Simulation summary

formula; symmetry; case; method; γ_surf [J m⁻²]
tetragonal Zn5SSe2Te2 (100) surface; I-4m2, #119; film thickness 4.1 Å; r2SCAN+D4; 0.40
tetragonal Cu3Ge (tricopper germanide); I4/mmm, #139; (100)-oriented surface, film thickness 7.3 Å; r²SCAN; 1.31